a calculation of Eu²⁺'s light (r2SCAN+U ΔSCF and a learned potential's force constants) gives orthorhombic CsRbLu2O4 [Pnma, No. 62] a width of Eu²⁺'s emission band at 300 K of 408 meV.